Calculated properties

At the strained cells' stresses (r²SCAN+rVV10) level, As₂Te₂Se [P2₁/c, no. 14] (temperature: 600, bands: hse06, carriers: electrons, doping: 19) shows a longitudinal modulus used as AMSET input of 40 GPa.

At the strained cells' stresses (r²SCAN+rVV10) level, cinnabar-type HgSe [P3121] (temperature: 600, bands: hse06, carriers: electrons, doping: 19) shows a longitudinal modulus used as AMSET input of 44 GPa.

At the strained cells' stresses (r²SCAN+rVV10) level, MgHg2CdSe4 [I-42m] shows a longitudinal modulus used as AMSET input of 71 GPa.

At the strained cells' stresses (r²SCAN) level, KSrBiTeO₆ [P2₁, no. 4] (temperature: 300, bands: hse06, carriers: holes, doping: 19) shows a longitudinal modulus used as AMSET input of 170 GPa.

According to strained cells' stresses (r²SCAN+rVV10), K₂Na₂InAl₃Bi₄Sb₁₂ [Pm, no. 6] (temperature: 600, bands: hse06, carriers: electrons, doping: 19) has a longitudinal modulus used as AMSET input of 46 GPa.

At the strained cells' stresses (r²SCAN+rVV10) level, Au₂SbAsTe₂ [P2₁/c, no. 14] (temperature: 600, bands: hse06, carriers: electrons, doping: 19) shows a longitudinal modulus used as AMSET input of 70 GPa.

According to strained cells' stresses (r²SCAN), RaLa₂ZnTe₅ [I4/mcm, no. 140] (temperature: 900, bands: hse06, carriers: electrons, doping: 19) has a longitudinal modulus used as AMSET input of 69 GPa.

At the strained cells' stresses (r²SCAN+U) level, CsCuO [Pnma] (temperature: 600, bands: hse06, carriers: holes, doping: 19) shows a longitudinal modulus used as AMSET input of 36 GPa.

According to strained cells' stresses (r²SCAN+rVV10), Cu₂ZnGeTe₄ [Pc, no. 7] (temperature: 600, bands: hse06, carriers: holes, doping: 19) has a longitudinal modulus used as AMSET input of 93 GPa.

At the strained cells' stresses (r²SCAN+rVV10) level, CuZnAuSiTe₄ [I4̄, no. 82] shows a longitudinal modulus used as AMSET input of 93 GPa.

According to strained cells' stresses (r²SCAN), Ag₂HgSiTe₄ [I4̄, no. 82] (temperature: 600, bands: hse06, carriers: holes, doping: 19) has a longitudinal modulus used as AMSET input of 63 GPa.

According to strained cells' stresses (r²SCAN), Na₂AuP [C2/c, no. 15] has a longitudinal modulus used as AMSET input of 48 GPa.

At the strained cells' stresses (r²SCAN+rVV10) level, SrPo (strontium polonide) [Fm3̄m, no. 225] (temperature: 300, bands: hse06, carriers: electrons, doping: 19) shows a longitudinal modulus used as AMSET input of 60 GPa.

At the strained cells' stresses (r²SCAN) level, In4S3 [Pnnm] (temperature: 900, bands: hse06, carriers: holes, doping: 19) shows a longitudinal modulus used as AMSET input of 53 GPa.

At the strained cells' stresses (r²SCAN) level, Zn2GeSiAs4 [I-4] (temperature: 300, bands: hse06, carriers: electrons, doping: 19) shows a longitudinal modulus used as AMSET input of 135 GPa.

At the strained cells' stresses (r²SCAN) level, Cd₂Te₃O₈ [C2, no. 5] shows a longitudinal modulus used as AMSET input of 47 GPa.

At the strained cells' stresses (r²SCAN+rVV10) level, K₂InGaSn₄ [P2₁, no. 4] shows a longitudinal modulus used as AMSET input of 75 GPa.

At the strained cells' stresses (r²SCAN+rVV10) level, Nb₂SiTe₄ [P2₁/c, no. 14] (temperature: 600, bands: hse06, carriers: holes, doping: 19) shows a longitudinal modulus used as AMSET input of 77 GPa.

At the strained cells' stresses (r²SCAN+rVV10) level, Cd2SbAs [Pca21] (temperature: 600, bands: hse06, carriers: electrons, doping: 19) shows a longitudinal modulus used as AMSET input of 87 GPa.

At the strained cells' stresses (r²SCAN+U+rVV10) level, Ca2Ni3O8 [C2/m] (temperature: 600, bands: hse06, carriers: holes, doping: 19) shows a longitudinal modulus used as AMSET input of 231 GPa.

According to strained cells' stresses (r²SCAN+rVV10), Ba₃SnS [Pnma, no. 62] (temperature: 600, bands: hse06, carriers: holes, doping: 19) has a longitudinal modulus used as AMSET input of 49 GPa.

At the strained cells' stresses (r²SCAN+rVV10) level, BaCeAs₂ [Fd3̄m, no. 227] (temperature: 600, bands: hse06, carriers: holes, doping: 19) shows a longitudinal modulus used as AMSET input of 101 GPa.

At the strained cells' stresses (r²SCAN) level, CuAuGa₂Te₄ [Pc, no. 7] (temperature: 900, bands: hse06, carriers: holes, doping: 19) shows a longitudinal modulus used as AMSET input of 87 GPa.

At the strained cells' stresses (r²SCAN) level, InS (indium monosulfide) [Pbca, no. 61] (temperature: 600, bands: hse06, carriers: holes, doping: 19) shows a longitudinal modulus used as AMSET input of 46 GPa.